First-principles data

We ran HSE on a C vacancy near the interface of SiO2 on 4H-SiC(11-20) (at a depth of 3.8 Å in the 4H-SiC from interface 1, site bound to 4 Si) (remark: one site in one model; shallow levels aren't counted) and found that its equilibrium charge state for EF = E_VBM of 4H-SiC is 2 e and its most stable charge state when EF lies at the CBM of 4H-SiC is -2 e.